DFT-r2SCAN gives Na3(SeO4)F (P-43m) a mean Bader charge on sodium atoms of 0.90 e, a mean Bader charge on selenium atoms of 2.95 e, a mean Bader charge on oxygen atoms of -1.19 e and a mean Bader charge on fluorine atoms of -0.88 e.
DFT-r2SCAN gives Ca2PtCuAl4 (Amm2) an absorptive part of the interband relative permittivity at 3 eV of 13 and an absorptive part of the interband relative permittivity at 5 eV of 4.5.
DFT-r2SCAN predicts that NaV5Se8 (Cm) has a mean Bader charge on sodium atoms of 0.89 e, a mean Bader charge on vanadium atoms of 1.37 e and a mean Bader charge on selenium atoms of -0.97 e.
DFT-r2SCAN gives La3Mg3Ru2 (C2/m) a real dielectric function ε_1(633 nm) of -1.4 and an ε″(633 nm) of 20.
DFT-r2SCAN predicts that Mg2Ag5Ga (Pbam) has a formation energy of -0.1 eV per atom.
r²SCAN+rVV10 gives Y8Ge3SbTe4 (R-3m) a partial DOS of Te 5p states at E_F per eV and Te atom of 0.038.
r²SCAN+U gives BiCoRhO6 (P312) a volume scaling exponent of the magnetic moment of 4.70 and a bulk modulus under hydrostatic loading of 110 GPa.
r²SCAN+SOC gives MgTe (Pmmn) a spin-orbit-induced spin splitting in the valence band of 0.00 meV, a VB spin-splitting coefficient α of 0.00 eV Å, a conduction-band spin splitting of 0.00 meV and a linear spin-splitting coefficient of the conduction band of 0.00 eV Å.
DFT-r2SCAN predicts that YbCu (Pnma) has a resistivity × MFP, worst axis of 22.3 ×10⁻¹⁶ Ω m².
r²SCAN+rVV10 gives C10H18N2O7Zn (P-1) a B_0 of 25 GPa.
r²SCAN+U predicts that YPu2F8 (C2/m) has an avg. Bader vol. (Y) of 12.3 Å3, an avg. Bader vol. (Pu) of 20.2 Å3 and an avg. Bader vol. (F) of 15.5 Å3.
r²SCAN+rVV10 gives KPbScCl6 (P-31c) an energy above hull (E_hull) of 28 meV atom⁻¹, an energy of cohesion of 3.90 eV per atom, a density ρ of 3.10 g/cm3 and a formation energy E_f calculated with spin–orbit coupling (SOC) of -2.071 eV per atom.